First-principles data

A (112)-oriented surface of Mn2Fe5Al intermetallic in P4/mmm, tetragonal was studied in r2SCAN, where its WF equals 4.72 eV.
Within r2SCAN, a (010)-oriented surface of iron cobalt germanide (Fe5Co4Ge) in C2/m, monoclinic is found to have a WF of 4.80 eV.
A (100)-oriented surface of zinc chromium nitride (Zn2CrN3) in Cmc2_1, orthorhombic was studied in r2SCAN, where its WF equals 4.55 eV.
Within PBEsol, the (110) surface of A15 Ti3Ir in Pm-3n is found to have a WF of 3.40 eV.
A (100)-oriented surface of Th2OsSn intermetallic in P2_1/m, monoclinic was studied in r2SCAN+rVV10, where its WF equals 3.79 eV.
Within r2SCAN, a (010)-oriented surface of calcium copper silicide (Ca2Cu2Si) in C2/c, monoclinic is found to have a WF of 3.17 eV.
Within r2SCAN, a (001)-oriented surface of terbium titanium silicide (TbTiSi) in P4/nmm, tetragonal is found to have a WF of 2.77 eV.
Within r2SCAN, a (010)-oriented surface of titanium iridium oxide (TiIrO4) in Cmmm, orthorhombic is found to have a WF of 5.98 eV.
Within r2SCAN, the (114) surface of HfTa2B4 in Immm is found to have a WF of 3.85 eV.
Within r2SCAN, a (105)-oriented surface of Zr2Zn intermetallic in I4/mmm, tetragonal is found to have a WF of 3.78 eV.
Within r2SCAN, the (10-12) surface of Hf2Mn3Ge in P63/mmc is found to have a WF of 3.48 eV.
Within r2SCAN, a (0001)-oriented surface of CaZnSn intermetallic in P6_3/mmc, hexagonal is found to have a WF of 1.96 eV.
Within r2SCAN, a (110)-oriented surface of copper mercury telluride (CuHgTe2) in I-42d, tetragonal is found to have a WF of 5.34 eV.
Within r2SCAN, a (100)-oriented surface of Ca5OSb3 in I4/mcm, tetragonal is found to have a WF of 2.44 eV.
Within r2SCAN, a (103)-oriented surface of terbium platinum germanide (TbPtGe2) in Immm, orthorhombic is found to have a WF of 4.00 eV.
Within r2SCAN, a (11-20)-oriented surface of Fe2Co2Al intermetallic in R-3m, rhombohedral is found to have a WF of 4.76 eV.
Within r2SCAN, a (081)-oriented surface of tantalum boride (Ta5B6) in Cmmm, orthorhombic is found to have a WF of 4.66 eV.
A (110)-oriented surface of L21 MnRh2Sn was studied in r2SCAN, where its WF equals 4.59 eV.
The (012) surface of Mn4Al11 in P-1 was studied in r2SCAN, where its WF equals 4.22 eV.
Within r2SCAN, a (110)-oriented surface of C15 Al2Ca in Fd-3m, cubic is found to have a WF of 3.80 eV.
The (332) surface of Nb4CoSi in P4/mcc (no spin) was studied in PBEsol, where its WF equals 4.31 eV.
Within r2SCAN, a (100)-oriented surface of C15 Mo2Zr is found to have a WF of 3.76 eV.
Within r2SCAN, a (101)-oriented surface of L10 CoPt is found to have a WF of 5.06 eV.
Within r2SCAN, the (112) surface of Mn3Fe in Immm is found to have a WF of 4.62 eV.